Within HSE06 hybrid DFT, Zn substituting for Ga (site 4 of 4) in ScGa4Al3N8 [Cm] (1 in 8) (remark: doubtful) is found to have a calculated widest DOS gap near the Fermi level E$_F$ of 3.065 eV, a net spin magnetisation per cell of 0.500 μB and a maximum spin magnetic moment on a single atom of 0.159 μB.

Within DFT (PBEsol), orthorhombic CuAg$_2$Mg [Fmmm] is found to have an average volume per atom of 15.6 Å^3/atom.

Neutral V$_{\mathrm{La}}$ (site 2 of 2) in tetragonal La$_2$GeMoO$_8$ [I-4] (24-atom supercell) was studied in r2SCAN meta-GGA, where its calculated widest DOS gap near the Fermi level E$_F$ equals 2.480 eV and its calculated HOMO-LUMO energy gap ΔE$_{HL}$ equals 0.000 eV.

Sc2PdGa3 [P63/mmc] was studied in PET-OMat-S (machine-learned potential), where its lowest optical-branch frequency at the BZ center (negative for an imaginary mode) equals 62.89 cm-1.

Within vdW-DF2, neutral V$_{\mathrm{S}}$ in orthorhombic Ag$_2$BaGeS$_4$ [I222] (32-atom supercell, elemental reference states) (remark: doubtful: it includes the strain energy of another functional's geometry) is found to have an E$_f$ of 1.08 eV.

Neutral V$_{\mathrm{Mo}}$ in trigonal MoNb$_6$TaC$_4$ [P3m1] (48-atom supercell, elemental reference states) was studied in r2SCAN+SOC (remark: doubtful: it includes the strain energy of another functional's geometry), where its E$_f$ equals 4.13 eV.

Within HISS, rhombohedral MnTl$_2$GeCl$_6$ [R-3] (remark: not the ground state) is found to have a calculated energy gap of 3.55 eV.

Within DFT (PBEsol), weberite-type TaY$_3$O$_7$ [C222$_1$] is found to have a calculated energy gap of 3.49 eV.

Al$_{\mathrm{Os}}$ in rhombohedral OsLi$_2$Cl$_6$ [R-3] (substitution level 1/4) was studied in r2SCAN+D3(BJ) (remark: doubtful), where its density of electronic states g(E) within roughly 0.4 eV on either side of the Fermi level equals 0.199 states/eV per atom.

tetragonal Pd$_4$Sr$_2$P$_3$Sb [P-4m2] was studied in r2SCAN meta-GGA, where its density of electronic states g(E) within roughly 0.4 eV on either side of the Fermi level equals 0.463 states/eV per atom.

Within r2SCAN meta-GGA, the (010) surface of Sb4Se3Te3 [Immm] (9.1 Å film) is found to have a density of electronic states g(E) within roughly 0.2 eV on either side of the Fermi level of 0.503 states/eV per atom.

Within rev-vdW-DF2, a (110)-oriented surface of cubic AlAgPdHf [F-43m] (11.4 Å thin film) is found to have a density of electronic states g(E) within roughly 0.2 eV on either side of the Fermi level of 0.564 states/eV per atom.

orthorhombic ScGe$_3$ [Cmcm] was studied in DFT-LDA, where its density of electronic states g(E) within roughly 0.4 eV on either side of the Fermi level equals 0.353 states/eV per atom.

Within HSE06 hybrid DFT, the (001) surface of CaNiIn2 [Cmcm] (7.5 Å film) (remark: doubtful) is found to have a density of electronic states g(E) within roughly 0.2 eV on either side of the Fermi level of 0.516 states/eV per atom.

Within r2SCAN+D3(BJ), N$_{\mathrm{S}}$ in trigonal PtTiSTe$_3$ [P3m1] (substitution level 1/4) is found to have an energy of substitution of 1.00 eV.

Within HSE06 hybrid DFT, rhombohedral CdCsN$_3$O$_6$ [R3] is found to have a calculated widest DOS gap near the Fermi level E$_F$ of 4.315 eV and a calculated HOMO-LUMO energy gap ΔE$_{HL}$ of 4.315 eV.